Crystal & Space group & System & Method & Result \\
\hline
TaNbCo6 & P4/mmm & +1.6% biaxial strain in the (001) plane, other dimensions held & PBE & density of states within about 0.2 eV of the Fermi level 1.020 states/eV per atom \\
Y-Cd compound YCd & #221 & - & r2SCAN & density of states within about 0.2 eV of the Fermi level 0.855 states/eV per atom; mean Fermi velocity 4.251 10⁵ m/s \\